DFT results

* α-cristobalite SiO2(101) at a single-silanol coverage of 4.9 groups/nm², etch step (*O)2(*S)SiF + CH3F(g) → (*O)2SiF2 + *S(CH3) (CH3F breaking the Si-S back bond; S in place of one of the site's O neighbours), in-plane cell area of 1.63 nm²: r2SCAN+rVV10 zero-point vibrational energy (ZPVE) correction to the barrier height from the adsorbed state -0.02 eV, vibrational zero-point correction to the saddle-point energy relative to the infinitely separated reactants 0.01 eV, ZPE(adsorbed reactant state) − ZPE(separated reactants) 0.03 eV
* hydroxylated α-Al2O3(0001), with 15.3 bridging OH per nm², reaction O-H* + SiMe3(OMe) → O-SiMe3* + MeOH (first ligand exchange), 1.37 nm² cell: r2SCAN+rVV10 ZPE(TS) − ZPE(adsorbed state) -0.11 eV, ZPE contribution to the saddle-point energy relative to the separated reactants -0.10 eV, change in the pre-reaction adsorption energy on including ZPE 0.00 eV, ZPE correction to the reaction energy, separated reactants → separated products -0.04 eV
* Ru(0001) with a terrace Cl coverage of 6.0 nm⁻², etch step *RuO3 + *Cl → RuO3Cl(g) (the Ru is an adatom, and takes Cl from the terrace), cell area 1.01 nm²: r2SCAN+rVV10 (remark: the saddle may be that of another motion) ΔZPE‡ -0.02 eV
* Si(100)-(2×1), with one Cl on each dimer atom, etch step Cl2(g) → Cl (held as an anion, near the surface but with no covalent bond to it) + Cl (on the site's own Si and its neighbour Si), with the surface's Si-Si (the named bond) parted (the first reaction of Cl2 near the Si-Si dimer bond of (*Ge)2(*SiCl)SiCl; Ge in place of two of the site's Si neighbours), 1.18 nm² cell: r2SCAN+rVV10 ΔE_ZPE for the barrier measured from the adsorbed state -0.01 eV, change in zero-point energy from the separated reactants to the transition state 0.00 eV, ZPE contribution to the adsorption energy of the unreacted adsorbed state 0.01 eV, difference in zero-point vibrational energy between the product and the separated reactants 0.03 eV
* otherwise H-covered Si(001) with a (2×1) reconstruction, reaction GeCl4(g) → GeCl3* + Cl* (dissociative adsorption; GeCl3 goes to the Ge atom and Cl to the Si atom) at the two atoms of one dimer (bare Si and bare Ge), surface supercell of 2.36 nm²: r2SCAN+rVV10 ZPE(TS) − ZPE(adsorbed state) 0.00 eV, ZPE contribution to the saddle-point energy relative to the separated reactants 0.00 eV, change in the pre-reaction adsorption energy on including ZPE 0.01 eV, zero-point vibrational contribution to the energy of reaction, with the separated reactants as the zero of energy and the product as the final state 0.03 eV
* otherwise H-covered GaN(0001), strained by +3.0% in its plane, reaction NH2* + H* → NH3(g) (recombinative desorption) at two neighbouring top atoms (Ga-NH2 and Ga-H), H on three top atoms in four, 1.11 nm² cell: r2SCAN+rVV10 zero-point energy difference between transition state and initial state -0.04 eV, zero-point correction to ΔE_rxn, to the separated products 0.01 eV
* bare Cu2O(111) surface, ligand transfer O* + Hacac → O-H* + acac*, which hands acac to a top Cu atom (originally bonded to 1 O), cell area 1.24 nm²: r2SCAN+rVV10 ΔE_ZPE for the barrier measured from the adsorbed state -0.12 eV, change in zero-point energy from the separated reactants to the transition state -0.12 eV, ZPE contribution to the adsorption energy of the unreacted adsorbed state 0 eV, difference in zero-point vibrational energy between the product and the separated reactants -0.06 eV
* hydroxylated anatase-phase TiO2 (001), terminal OH site density 4.7 per nm², reaction O-H* + O-TiCl3* → (O)2TiCl2* + HCl (later ligand exchange; following O-H* + TiCl4 → O-TiCl3* + HCl; the grafted Ti is bonded to one O and one OH of the surface), surface supercell of 1.28 nm²: r2SCAN+rVV10 zero-point energy difference between transition state and initial state -0.15 eV, zero-point correction to ΔE_rxn, to the separated products -0.15 eV
* otherwise H-covered Ge(001) with a (2×1) reconstruction, reaction AsH2C(CH3)3(g) → AsHC(CH3)3* + H* (dissociative adsorption) at the two atoms of one dimer (bare Ge and bare Ge), surface supercell of 2.56 nm²: r2SCAN+rVV10 ZPE(TS) − ZPE(adsorbed state) -0.08 eV, ZPE contribution to the saddle-point energy relative to the separated reactants -0.06 eV, change in the pre-reaction adsorption energy on including ZPE 0.03 eV, zero-point vibrational contribution to the energy of reaction, with the separated reactants as the zero of energy and the product as the final state 0.00 eV
* β-Si3N4(0001) surface with 6.0 NH2 groups and 6.0 NH groups per nm², etch step (*N)2(*NH)SiBr + HF(g) → (*N)2SiBrF···*NH2 (HF adding across the Si-N back bond (to *NH)), in-plane cell area of 1.50 nm²: r2SCAN+rVV10 zero-point vibrational energy (ZPVE) correction to the barrier height from the adsorbed state 0.03 eV, vibrational zero-point correction to the saddle-point energy relative to the infinitely separated reactants 0.08 eV, ZPE(adsorbed reactant state) − ZPE(separated reactants) 0.05 eV
* OH-covered 4H-SiC(0001) (one OH on each outermost Si), etch step (*C)3Si(OH) + HBr(g) → (*C)2SiBr(OH) + *CH (HBr breaking the Si-C back bond), in-plane cell area of 0.98 nm²: r2SCAN+rVV10 (remark: on the hexagonally stacked one of this polytype's two terraces) zero-point vibrational energy (ZPVE) correction to the barrier height from the adsorbed state 0.03 eV, vibrational zero-point correction to the saddle-point energy relative to the infinitely separated reactants 0.07 eV, ZPE(adsorbed reactant state) − ZPE(separated reactants) 0.04 eV, zero-point energy difference, product minus isolated reactants 0.12 eV
* otherwise clean GaAs(001)-c(4×4)α, reaction PH3(g) + CH3* → PH2* + CH4(g) (exchange with a surface group; the molecule's H atom bonds to the surface group's C atom, and the rest of the molecule stays on the surface) at a surface Ga atom, a neighbouring As bears H, the dimer is the middle one of its block, 1.28 nm² cell: r2SCAN+rVV10 ZPE(TS) − ZPE(adsorbed state) -0.09 eV, ZPE contribution to the saddle-point energy relative to the separated reactants -0.02 eV, change in the pre-reaction adsorption energy on including ZPE 0.07 eV, ZPE correction to the reaction energy, separated reactants → separated products 0.05 eV
* F/H-terminated AlN(10-10) (one F per surface Al, one H per surface N), etch step *AlF + HF(g) → *AlF-F + H (on 1 N) (HF splitting its H-F bond), in-plane cell area of 0.93 nm²: r2SCAN+rVV10 (remark: the saddle covers only a later part of the step) zero-point vibrational energy (ZPVE) correction to the barrier height from the adsorbed state -0.06 eV, vibrational zero-point correction to the saddle-point energy relative to the infinitely separated reactants 0.01 eV
* otherwise bare GaN(10-10), reaction CH3* + H* → CH4(g) (recombinative desorption) at two bonded surface atoms (Al-CH3 and N-H), surface supercell of 1.32 nm²: r2SCAN+rVV10 zero-point energy difference between transition state and initial state -0.12 eV, zero-point correction to ΔE_rxn, to the separated products -0.06 eV
* a-HfO2 with an areal fluorine density of 6.7×10¹⁴ cm⁻², ligand transfer F* + Al(C2H5)3 → C2H5* + AlF(C2H5)2, which hands C2H5 to a top Hf atom (originally bonded to 5 F and 1 O), cell area 1.19 nm²: r2SCAN+rVV10 (remark: one patch of a glass that a learned potential made; the surface is metastable, as it has a lower form) ΔE_ZPE for the barrier measured from the adsorbed state -0.02 eV, change in zero-point energy from the separated reactants to the transition state -0.01 eV, ZPE contribution to the adsorption energy of the unreacted adsorbed state 0.02 eV, ZPE correction to the reaction energy (separated reactants → separated products) 0.00 eV